Calculated properties

Crystal, Symmetry, System, Theory, Result
V6ZnSn, R-3m, -, r²SCAN, calculated minimum direct energy gap 0.20 eV
SrFe4C3, P4/mmm, -, r²SCAN, volume per atom 11.8 Å3/atom
NaMgAs, P4/nmm, -, r²SCAN, shear modulus 23 GPa; tensile modulus 56 GPa
Co2BPSe6, P-31m, -, r²SCAN+rVV10, total magnetic moment per atom 0.00 Bohr magnetons per atom
CoRuWTe6, P-1, spin polarisation off, r²SCAN+rVV10, E_f -0.16 eV/atom
LaNbO3, P21, -, r²SCAN, volume per atom 14.1 Å3/atom
NaSrNbVO6, I4122, "double counting: following, bands: pbesol, kelvin: 600", PBEsol+DMFT at 600 K, "DMFT magnetic-ion character of the band-edge states (lesser of the two edge values, 0 if there is no gap or a broad band defines it) 0.00 %"
YBiIrO5, C2/m, -, r²SCAN+rVV10, calculated density 8.67 g/cm³; signed distance to the hull of all other phases (positive above) 74 meV/atom; cohesive energy Ec 5.56 eV/atom; N(EF) 0.08 per eV per atom